{"formula": "m-hafnia", "case": "Rh incorporated on the Hf sublattice, charge +1, spin 1, about C1 symmetry, nucleus: O with 1 Rh at 1.84 Å and 2 Hf at 2.31 to 2.33 Å, 1.84 Å from the atom with the most spin", "xc": "r2SCAN on HSE06 geometries", "integrated spin magnetization in the atom's Voronoi volume [electrons]": 0.420}
{"formula": "4H-silicon carbide", "case": "B incorporated on the Si sublattice adjacent to Sc incorporated on the Si sublattice, 4H polytype, charge -1, spin 1/2, on the hexagonal site of Si and the quasi-cubic site of Si, about Cs symmetry, nucleus: Si with 4 C at 1.87 to 1.89 Å, 4.53 Å from the atom with the most spin, mean of 2 alike", "xc": "DFT-HSE06", "integrated spin magnetization in the atom's Voronoi volume [electrons]": 0.009, "s-projected spin magnetization within the atom's PAW sphere [electrons]": 0.001, "p-orbital spin population in the atom's PAW sphere [electrons]": 0.005, "integrated d spin density inside the atomic PAW sphere [electrons]": 0.001}